DFT results

According to r2SCAN on HSE06 geometries, interstitial Co in wurtzite GaN (P63mc) (charge +1, spin 1, about C3v symmetry, nucleus: N with 4 Ga at 1.94 to 1.96 Å, 5.55 Å from the atom with the most spin, mean of 3 alike) has a quadrupole coupling eQVzz/h of ¹⁴N of 0.07 MHz and a net spin on the atom (in its Voronoi cell) of 0.004 electrons.
According to HSE, missing O atom with N added, near the boundary of amorphous HfO2 on amorphous InGaZn4O7 (1.8 Å into the amorphous InGaZn4O7 from interface 1) (remark: one site in one model; a lower structure may be missing; includes a wider rearrangement of the stack; not checked against measurements) has a passivation reaction energy (negative if exothermic) exchanging atoms with N2 molecules (Fermi level at mid-gap of amorphous InGaZn4O7) of 1.41 eV and a passivation reaction energy (negative if exothermic) from NH3, releasing 3/2 H2 (Fermi level at mid-gap of amorphous InGaZn4O7) of 2.52 eV.
At the r2SCAN+rVV10 level, bis(ethylcyclopentadienyl)ruthenium adsorbed on hydroxylated monoclinic ZrO2 (-111) surface with a bridging OH density of 4.5 nm⁻² (1.33 nm² cell) shows a shortest distance from the molecule's H to the surface's Zr of 2.57 Å and a net Bader charge of the adsorbed molecule of 0.03 e.
At the r2SCAN+rVV10 level, the band of the twist of GeH2 bonded to two Si (mixed with the wag of GeH2 bonded to two Si; one mode per cell) at the reacting site before the step H* + H* → H2(g) (with one atom from each of two neighbouring top atoms that aren't dimerised (SiH-H and GeH-H); each site atom also has an outer H) on Si(001)(2×1)-H (2.4 nm² cell) shows a harmonic wavenumber of 573 cm-1 and a harmonic wavenumber with D in place of H of 407 cm-1.